First-principles data

Task: estimate the r2SCAN+rVV10 result for a surface Hf atom (bonded to 6 O, and to O of the adsorbate; 1.4 Å below the adsorbate-free surface's top heavy atom; one of 2 alike) beside reacted CF3COOH (split into C2F3O2 (on Hf) and H (on O)) on bare monoclinic HfO2(-111) (coverage 0.76 per nm²) (remark: other products may be lower).
Answer: distance from Hf to its nearest bonded O neighbour 2.05 Å, largest bond length d(Hf–O) 2.20 Å and length of the Hf-O bond to the adsorbed species 2.19 Å